First-principles data

| Crystal | Symmetry | Case | Theory | WF [eV] |
|---|---|---|---|---|
| (110) MgPd2Ga surface | Fm-3m, #225 | - | r2SCAN meta-GGA | 4.38 |
| BaIr2Al4 | I4/mcm | (110) surface | r2SCAN meta-GGA | 1.93 |
| (100) ThRhGe3 surface | I4mm, #107 | - | r²SCAN+rVV10 | 4.08 |
| (10-14) AcThN2 surface | R-3m, #166 | - | r2SCAN meta-GGA | 2.28 |
| (100) AgCuO2 surface | C2/m, #12 | - | r²SCAN+rVV10 | 5.86 |
| (0001) titanium disulfide surface | P-3m1, #164 | - | DFT (PBE) | 5.77 |
| (10-11) ThCu2 surface | P6/mmm, #191 | - | DFT (PBE) | 3.47 |
| (0001) KNi3Sn5 surface | P6/mmm, #191 | NM calculation | DFT (PBE) | 1.92 |
| (01-11) anti-CdI2-type silver subfluoride surface | - | - | r²SCAN+rVV10 | 4.66 |
| (11-20) BaGaSi surface | P-6m2, #187 | - | r²SCAN+rVV10 | 3.29 |
| B2 ScPt | Pm-3m | (211) surface | r²SCAN+rVV10 | 3.51 |
| (210) HfIrPt surface | Pnma, #62 | - | r2SCAN meta-GGA | 4.64 |